Formula  Symmetry  Case  Functional  Remark  Surface energy per unit area [J/m^2]
As4CsNaPd4(001) surface  C2/m, No. 12  another termination  r2SCAN meta-GGA  -  0.44
CaLaNi4  F-43m  (111) surface, no spin  r²SCAN+rVV10  -  1.40
AlLa3(100) surface  Pm-3m, No. 221  -  r²SCAN+rVV10  -  0.98
F4MgNa2(101) surface  I4/mmm, No. 139  another termination  r2SCAN meta-GGA  perhaps lowered by a distortion  1.11
Au2ZnZr(211) surface  Fm-3m, No. 225  -  r2SCAN meta-GGA  -  1.44
AsBa2NZn(101) surface  P4/mmm, No. 123  -  r²SCAN+rVV10  -  0.49
CaPdPtSi2(001) surface  I4mm, No. 107  -  r2SCAN meta-GGA  -  1.14
AuHf2Pt5(10-10) surface  P-62m, No. 189  -  r2SCAN meta-GGA  -  1.96
CaTh2Cu3Si3  P-6m2  (0001) surface, another cut  r2SCAN meta-GGA  -  1.19
Au5CsSn4(10-11) surface  P-3m1, No. 164  -  DFT (PBE)  perhaps lowered by a distortion  0.24
C15 NaPt2  Fd-3m  (100) surface  DFT (PBE)  -  1.26
CsBaAs  F-43m  (111) surface  r²SCAN+rVV10  may be polar  0.30